Calculated properties

Task: estimate the r2SCAN+rVV10 result for monoclinic Hg3TeSe2 (space group Cc).
Answer: per-atom electron population of the occupied Se(4p) states 4.9 and centroid of the occupied Se 4p PDOS (EF = 0) -2.74 eV

Task: estimate the r2SCAN result for SrAu3Ga2 (space group C2/m).
Answer: per-atom electron population of the occupied Au(5d) states 9.6, centroid of the occupied Au 5d PDOS (EF = 0) -4.83 eV, per-atom electron population of the occupied Ga(4s) states 1.5, centroid of the occupied Ga 4s PDOS (EF = 0) -6.40 eV, per-atom electron population of the occupied Ga(4p) states 2.6 and centroid of the occupied Ga 4p PDOS (EF = 0) -3.17 eV

Task: estimate the r2SCAN result for ScAu2Ge (space group Cmcm).
Answer: per-atom electron population of the occupied Ge(4p) states 3.4 and centroid of the occupied Ge 4p PDOS (EF = 0) -3.77 eV

Task: estimate the r2SCAN result for monoclinic CuLiNa2F6 (space group P2_1/c).
Answer: per-atom electron population of the occupied Cu(3d) states 8.7, centre of gravity of the occupied Cu 3d states with respect to the top of the valence band -3.13 eV, per-atom electron population of the occupied F(2p) states 5.7 and centre of gravity of the occupied F 2p states with respect to the top of the valence band -1.80 eV

Task: estimate the r2SCAN+rVV10 result for orthorhombic AlLa4SbN (space group Cmcm).
Answer: per-atom electron population of the occupied Sb(5s) states 1.5, centroid of the occupied Sb 5s PDOS (EF = 0) -9.32 eV, per-atom electron population of the occupied Sb(5p) states 3.7, centroid of the occupied Sb 5p PDOS (EF = 0) -2.59 eV, per-atom electron population of the occupied N(2p) states 3.9 and centroid of the occupied N 2p PDOS (EF = 0) -3.15 eV

Q: What does r2SCAN give for tetragonal Ga10PdCe2 (space group I4/mmm)?
A: The per-atom electron population of the occupied Ce(5d) states is 2.0, the centroid of the occupied Ce 5d PDOS (EF = 0) is -2.87 eV, the per-atom electron population of the occupied Ce(4f) states is 1.2, the centroid of the occupied Ce 4f PDOS (EF = 0) is -0.54 eV, the per-atom electron population of the occupied Pd(4d) states is 9.2 and the centroid of the occupied Pd 4d PDOS (EF = 0) is -4.14 eV.

Q: What does r2SCAN give for Ag2Au6Ge (space group Cmmm)?
A: The per-atom electron population of the occupied Ge(4p) states is 2.8 and the centroid of the occupied Ge 4p PDOS (EF = 0) is -4.16 eV.

Q: What does r2SCAN give for triclinic SnCdGeAsP (space group P1)?
A: The per-atom electron population of the occupied As(4p) states is 3.7, the centroid of the occupied As 4p PDOS (EF = 0) is -3.42 eV, the per-atom electron population of the occupied P(3p) states is 3.8 and the centroid of the occupied P 3p PDOS (EF = 0) is -3.75 eV.

Q: What does r2SCAN give for tetragonal NbYSi (space group P4/nmm)?
A: The per-atom electron population of the occupied Y(4d) states is 2.1, the centroid of the occupied Y 4d PDOS (EF = 0) is -1.80 eV, the per-atom electron population of the occupied Nb(4d) states is 4.3, the centroid of the occupied Nb 4d PDOS (EF = 0) is -1.91 eV, the per-atom electron population of the occupied Si(3p) states is 3.1 and the centroid of the occupied Si 3p PDOS (EF = 0) is -2.48 eV.

Q: What does r2SCAN give for Sr3Mg2In3 (space group Immm)?
A: The per-atom electron population of the occupied In(5s) states is 1.6, the centroid of the occupied In 5s PDOS (EF = 0) is -5.20 eV, the per-atom electron population of the occupied In(5p) states is 3.1 and the centroid of the occupied In 5p PDOS (EF = 0) is -1.43 eV.

Q: What does r2SCAN give for monoclinic MnCrZr (space group Pm)?
A: The per-atom electron population of the occupied Zr(4d) states is 3.2, the centroid of the occupied Zr 4d PDOS (EF = 0) is -1.69 eV, the per-atom electron population of the occupied Cr(3d) states is 5.0, the centroid of the occupied Cr 3d PDOS (EF = 0) is -1.92 eV, the per-atom electron population of the occupied Mn(3d) states is 5.6 and the centroid of the occupied Mn 3d PDOS (EF = 0) is -2.75 eV.

Q: What does r2SCAN+rVV10 give for Cs2AgHgCl5 (space group Cmc21)?
A: The per-atom electron population of the occupied Cl(3p) states is 5.7 and the centre of gravity of the occupied Cl 3p states with respect to the top of the valence band is -2.02 eV.

Q: What does r2SCAN+rVV10 give for monoclinic Ba6Sb2PN (space group P2_1/c)?
A: The per-atom electron population of the occupied Ba(5p) states is 6.0, the centre of gravity of the occupied Ba 5p states with respect to the top of the valence band is -13.38 eV, the per-atom electron population of the occupied Sb(5s) states is 1.8, the centre of gravity of the occupied Sb 5s states with respect to the top of the valence band is -8.05 eV, the per-atom electron population of the occupied Sb(5p) states is 4.8 and the centre of gravity of the occupied Sb 5p states with respect to the top of the valence band is -1.25 eV.

Task: estimate the r2SCAN+rVV10 result for triclinic C12H34Gd2N2O26P4 (space group P-1).
Answer: per-atom electron population of the occupied Gd(4f) states 7.0, centre of gravity of the occupied Gd 4f states with respect to the top of the valence band -2.16 eV, per-atom electron population of the occupied C(2p) states 2.7, centre of gravity of the occupied C 2p states with respect to the top of the valence band -4.87 eV, per-atom electron population of the occupied P(3p) states 1.3 and centre of gravity of the occupied P 3p states with respect to the top of the valence band -5.11 eV

Task: estimate the r2SCAN result for tetragonal In4Ti5 (space group I4/mmm).
Answer: per-atom electron population of the occupied Ti(3d) states 2.9, centroid of the occupied Ti 3d PDOS (EF = 0) -1.22 eV, per-atom electron population of the occupied In(5s) states 1.1, centroid of the occupied In 5s PDOS (EF = 0) -6.02 eV, per-atom electron population of the occupied In(5p) states 2.4 and centroid of the occupied In 5p PDOS (EF = 0) -3.20 eV

Task: estimate the r2SCAN result for orthorhombic Zn5AuAg (space group Imma).
Answer: per-atom electron population of the occupied Ag(4d) states 9.9, centroid of the occupied Ag 4d PDOS (EF = 0) -5.19 eV, per-atom electron population of the occupied Au(5d) states 9.8, centroid of the occupied Au 5d PDOS (EF = 0) -5.50 eV, per-atom electron population of the occupied Zn(3d) states 10 and centroid of the occupied Zn 3d PDOS (EF = 0) -7.80 eV